Computed values

With HSE06 (CP2K, on a learned potential's structure, auxiliary basis: admm-tz2p), we obtain for the Si diffusion step along the Si(I)-O-Si(IV) linkage at the Si(110)-SiO2 boundary strained by -0.1% (structure A, across 8, 135° Si-O-Si angle) a migration barrier of 1.95 eV.